hexagonal La<sub>2</sub>O<sub>3</sub>, hydrogen interstitial defect complexed with lanthanum-site aluminum, charge 0, spin 1/2, about C1 symmetry, nucleus: La with 7 O at 2.41 to 2.99 Å, 3.8 Å from the atom with the most spin by HSE06 (remark: this charge is never the stable one; the cell is far too small for this state; the isotropic part lacks core polarization) => principal ¹³⁹La hyperfine value (smallest in size) 19.9 MHz, principal ¹³⁹La hyperfine value (middle in size) 20.7 MHz, principal ¹³⁹La hyperfine value (largest in size) 50.0 MHz